{"formula": "baddeleyite-type hafnium oxide", "case": "Rh_Hf, charge 0, spin 1/2, about C1 symmetry, nucleus: Hf with 7 O at 2.04 to 2.22 Å, 3.17 Å from the atom with the most spin", "xc": "DD-PBE0 on HSE06 geometries", "remark": "hardly checked against measurements for such a metal; the isotropic part lacks core polarization", "isotropic ¹⁷⁷Hf hyperfine coupling a [MHz]": 14.5, "axial ¹⁷⁷Hf hyperfine coupling b (A∥ = a + 2b) [MHz]": 1.05}
{"formula": "HfZrO4", "sg": "Pc", "case": "La on Zr's site next to La on Zr's site, polar orthorhombic phase, Hf and Zr in alternate (001) planes, charge -1, spin 1/2, about C1 symmetry, nucleus: Hf with 7 O at 2.00 to 2.36 Å, 2.08 Å from the atom with the most spin", "xc": "DD-PBE0 on HSE06 geometries", "remark": "this charge is never the stable one; the isotropic part lacks core polarization", "isotropic ¹⁷⁷Hf hyperfine coupling a [MHz]": -21.8, "axial ¹⁷⁷Hf hyperfine coupling b (A∥ = a + 2b) [MHz]": -0.92}
{"formula": "HfSiO4", "sg": "I41/amd", "case": "Mn on Hf's site, charge +1, spin 2, about Cs symmetry, nucleus: Hf with 8 O at 2.06 to 2.38 Å, 3.9 Å from the atom with the most spin", "xc": "PBEsol on HSE06 geometries", "remark": "hardly checked against measurements for such a metal; the ground state is unsure; the isotropic part lacks core polarization", "isotropic ¹⁷⁷Hf hyperfine coupling a [MHz]": -2.35, "axial ¹⁷⁷Hf hyperfine coupling b (A∥ = a + 2b) [MHz]": -0.07}